Computed values

1. tetragonal Ti5Ru4Au in P4/mmm: DFT (r2SCAN) N_3d(EF) of Ti in states/(eV·Ti atom) 0.60, N_4d(EF) of Ru in states/(eV·Ru atom) 0.17, N_5d(EF) of Au in states/(eV·Au atom) 0.15
2. tetragonal Mn5SiB2 in I4/mcm: DFT (r2SCAN) N_3d(EF) of Mn in states/(eV·Mn atom) 0.72, N_3p(EF) of Si in states/(eV·Si atom) 0.15, N_2p(EF) of B in states/(eV·B atom) 0.089
3. cubic Eu3Ni4Ga4 in I-43m: DFT (r2SCAN) N_5d(EF) of Eu in states/(eV·Eu atom) 0.47, N_4f(EF) of Eu in states/(eV·Eu atom) 0.87, N_3d(EF) of Ni in states/(eV·Ni atom) 0.42, N_4s(EF) of Ga in states/(eV·Ga atom) 0.041, N_4p(EF) of Ga in states/(eV·Ga atom) 0.49
4. LiFeAs in P4/nmm: DFT (r2SCAN) N_3d(EF) of Fe in states/(eV·Fe atom) 0.14, N_4s(EF) of As in states/(eV·As atom) 0.003, N_4p(EF) of As in states/(eV·As atom) 0.051
5. monoclinic Mg4Ag3Ga4 in C2/m: DFT (r2SCAN) N_4d(EF) of Ag in states/(eV·Ag atom) 0.049, N_4s(EF) of Ga in states/(eV·Ga atom) 0.073, N_4p(EF) of Ga in states/(eV·Ga atom) 0.42
6. HfNiRhSn in F-43m: DFT (r2SCAN) N_5d(EF) of Hf in states/(eV·Hf atom) 0.60, N_3d(EF) of Ni in states/(eV·Ni atom) 0.83, N_4d(EF) of Rh in states/(eV·Rh atom) 0.49, N_5s(EF) of Sn in states/(eV·Sn atom) 0.028, N_5p(EF) of Sn in states/(eV·Sn atom) 0.34
7. orthorhombic CaRh2Al3 in Cmcm: DFT (r2SCAN) N_3d(EF) of Ca in states/(eV·Ca atom) 0.41, N_4d(EF) of Rh in states/(eV·Rh atom) 0.33, N_3p(EF) of Al in states/(eV·Al atom) 0.32
8. tetragonal ErNi4As2 in P42/mnm: DFT (r2SCAN) N_5d(EF) of Er in states/(eV·Er atom) 0.48, N_3d(EF) of Ni in states/(eV·Ni atom) 0.83, N_4s(EF) of As in states/(eV·As atom) 0.021, N_4p(EF) of As in states/(eV·As atom) 0.36
9. tetragonal NdNi9In2 in P4/mbm: DFT (r2SCAN) N_5d(EF) of Nd in states/(eV·Nd atom) 0.34, N_3d(EF) of Ni in states/(eV·Ni atom) 0.80, N_5s(EF) of In in states/(eV·In atom) 0.061, N_5p(EF) of In in states/(eV·In atom) 0.26
10. orthorhombic CaIrZnGa in Cmc21: DFT (r2SCAN) N_3d(EF) of Ca in states/(eV·Ca atom) 0.36, N_5d(EF) of Ir in states/(eV·Ir atom) 0.52, N_3d(EF) of Zn in states/(eV·Zn atom) 0.014, N_4s(EF) of Ga in states/(eV·Ga atom) 0.056, N_4p(EF) of Ga in states/(eV·Ga atom) 0.68
11. Ti10BSb6 in P-31m: DFT (r2SCAN) N_3d(EF) of Ti in states/(eV·Ti atom) 1.03, N_2p(EF) of B in states/(eV·B atom) 0.047, N_5s(EF) of Sb in states/(eV·Sb atom) 0.004, N_5p(EF) of Sb in states/(eV·Sb atom) 0.055
12. orthorhombic Mn4NiPt5 in Pmmm: DFT (r2SCAN) N_3d(EF) of Mn in states/(eV·Mn atom) 0.17, N_3d(EF) of Ni in states/(eV·Ni atom) 1.60, N_5d(EF) of Pt in states/(eV·Pt atom) 0.32
13. monoclinic Ba3BiPd2O9 in C2/c: DFT (r2SCAN) N_5d(EF) of Ba in states/(eV·Ba atom) 0.024, N_6s(EF) of Bi in states/(eV·Bi atom) 0.49, N_6p(EF) of Bi in states/(eV·Bi atom) 0.011, N_4d(EF) of Pd in states/(eV·Pd atom) 0.50, N_2p(EF) of O in states/(eV·O atom) 0.26
14. rhombohedral Ba2NiRh in R3m: r2SCAN+rVV10 N_5d(EF) of Ba in states/(eV·Ba atom) 0.26, N_3d(EF) of Ni in states/(eV·Ni atom) 0.23, N_4d(EF) of Rh in states/(eV·Rh atom) 0.21
15. tetragonal Y2Pd3ZnSi4 in P-4m2: DFT (r2SCAN) N_4d(EF) of Y in states/(eV·Y atom) 0.44, N_4d(EF) of Pd in states/(eV·Pd atom) 0.15, N_3d(EF) of Zn in states/(eV·Zn atom) 0.013, N_3p(EF) of Si in states/(eV·Si atom) 0.27
16. tetragonal Y2ScAlO in P4/mmm: DFT (r2SCAN) N_4d(EF) of Y in states/(eV·Y atom) 1.00, N_3d(EF) of Sc in states/(eV·Sc atom) 1.09, N_3p(EF) of Al in states/(eV·Al atom) 0.10, N_2p(EF) of O in states/(eV·O atom) 0.060